{"formula": "yttrium hafnium nitride (YHfN2)", "sg": "R-3m", "xc": "DFT (PBEsol)", "E_surf for the lowest-energy termination of the most easily formed face [J/m²]": 1.44, "WF of the most easily formed facet in its most stable termination [eV]": 1.98}
{"formula": "lutetium sulfide (Lu5S2)", "sg": "C2/c", "xc": "r2SCAN meta-GGA", "E_surf for the lowest-energy termination of the most easily formed face [J/m²]": 0.84, "WF of the most easily formed facet in its most stable termination [eV]": 2.70}
{"formula": "MgZr2 intermetallic", "sg": "R-3m", "xc": "r2SCAN meta-GGA", "E_surf for the lowest-energy termination of the most easily formed face [J/m²]": 0.93, "WF of the most easily formed facet in its most stable termination [eV]": 3.99}
{"formula": "TiSn2", "sg": "Fddd", "xc": "r²SCAN+rVV10", "E_surf for the lowest-energy termination of the most easily formed face [J/m²]": 0.85, "WF of the most easily formed facet in its most stable termination [eV]": 4.36}
{"formula": "Sc3AsS", "sg": "Pnma", "xc": "r2SCAN meta-GGA", "E_surf for the lowest-energy termination of the most easily formed face [J/m²]": 0.94, "WF of the most easily formed facet in its most stable termination [eV]": 3.52}
{"formula": "Ca3Cu4Ge4", "sg": "Immm", "xc": "r²SCAN+rVV10", "E_surf for the lowest-energy termination of the most easily formed face [J/m²]": 0.94, "WF of the most easily formed facet in its most stable termination [eV]": 2.22}
{"formula": "rock-salt NbC", "sg": "Fm-3m", "xc": "r²SCAN+rVV10", "E_surf for the lowest-energy termination of the most easily formed face [J/m²]": 1.81, "WF of the most easily formed facet in its most stable termination [eV]": 3.72}
{"formula": "Sc3Te2Se2", "sg": "C2/m", "xc": "r2SCAN meta-GGA", "E_surf for the lowest-energy termination of the most easily formed face [J/m²]": 0.32, "WF of the most easily formed facet in its most stable termination [eV]": 3.90}
{"formula": "Hf2Sb3Te", "sg": "Cm", "xc": "r²SCAN+rVV10", "E_surf for the lowest-energy termination of the most easily formed face [J/m²]": 0.92}
{"formula": "Zr8O3N2", "sg": "C2/m", "xc": "r2SCAN meta-GGA", "E_surf for the lowest-energy termination of the most easily formed face [J/m²]": 1.44, "WF of the most easily formed facet in its most stable termination [eV]": 4.18}
{"formula": "Y5Ni2 intermetallic", "sg": "C2/c", "xc": "DFT (PBEsol)", "E_surf for the lowest-energy termination of the most easily formed face [J/m²]": 1.12}
{"formula": "Sr3Au8Sn3", "sg": "Pnnm", "xc": "r2SCAN meta-GGA", "E_surf for the lowest-energy termination of the most easily formed face [J/m²]": 0.65, "WF of the most easily formed facet in its most stable termination [eV]": 3.47}
{"formula": "YZnSn2 intermetallic", "sg": "P4/nmm", "xc": "r2SCAN meta-GGA", "E_surf for the lowest-energy termination of the most easily formed face [J/m²]": 0.77}
{"formula": "yttrium germanide (Y4Ge3)", "sg": "I-43d", "xc": "r2SCAN meta-GGA", "E_surf for the lowest-energy termination of the most easily formed face [J/m²]": 1.19, "WF of the most easily formed facet in its most stable termination [eV]": 3.74}
{"formula": "silver niobium selenide (AgNb2Se4)", "sg": "Pnma", "xc": "r2SCAN meta-GGA", "E_surf for the lowest-energy termination of the most easily formed face [J/m²]": 0.07, "WF of the most easily formed facet in its most stable termination [eV]": 5.62}
{"formula": "Ce2NBr", "sg": "P63/mmc", "xc": "r2SCAN meta-GGA", "E_surf for the lowest-energy termination of the most easily formed face [J/m²]": 0.37, "WF of the most easily formed facet in its most stable termination [eV]": 4.68}
{"formula": "manganese aluminum silicide (Mn3Al9Si)", "sg": "P63/mmc", "xc": "r2SCAN meta-GGA", "E_surf for the lowest-energy termination of the most easily formed face [J/m²]": 1.36}
{"formula": "scandium zirconium nitride (Sc3ZrN4)", "sg": "Cmmm", "xc": "r²SCAN+rVV10", "E_surf for the lowest-energy termination of the most easily formed face [J/m²]": 1.68}
{"formula": "Zr2MnFe3 intermetallic", "sg": "R-3m", "xc": "r2SCAN meta-GGA", "E_surf for the lowest-energy termination of the most easily formed face [J/m²]": 1.74, "WF of the most easily formed facet in its most stable termination [eV]": 3.79}
{"formula": "Mg4Ag3Tl intermetallic", "sg": "P4/mmm", "xc": "r2SCAN meta-GGA", "E_surf for the lowest-energy termination of the most easily formed face [J/m²]": 0.31, "WF of the most easily formed facet in its most stable termination [eV]": 3.56}